HSEsol predicts that Li₂SeBr₆ [P4₂/mnm] has a total magnetic moment per atom of 0.00 μB/atom.